Simulation summary

According to DFT-PBEsol, Sn2CO6 [C2] (remark: doubtful) has a hole mass (harmonic mean over directions) of 4.359 m_e. At the DFT-PBE level, BiNaSSe [R3m] (remark: doubtful) shows a hole mass (harmonic mean over directions) of 0.790 m_e. According to r²SCAN+rVV10, a freestanding sheet of Zr2SSe3 has a hole mass (harmonic mean over directions) of 0.227 m_e. At the DFT-PBE level, Ti3HfO8 [P2] (under biaxial strain of +2% in the (001) plane) shows a hole mass (harmonic mean over directions) of 1.865 m_e. At the DFT-r2SCAN level, SiC [P3m1] (+1% [0001] uniaxial strain) shows a hole mass (harmonic mean over directions) of 0.575 m_e. As measured, SiC (6H, P63mc) has a hole mass of 1 m_e (p-type, Hall measurements). At the r²SCAN+D3(BJ) level, SrO [P4/nmm] (remark: doubtful) shows a hole mass (harmonic mean over directions) of 1.482 m_e. At the GLLB-SC level, PtHfS2Se2 [P3m1] (+1% [1-100] uniaxial strain) shows a hole mass (harmonic mean over directions) of 1.302 m_e. According to DFT (LDA), Ba2ZrTiO6 [P4/mmm] (remark: doubtful) has a hole mass (harmonic mean over directions) of 1.266 m_e.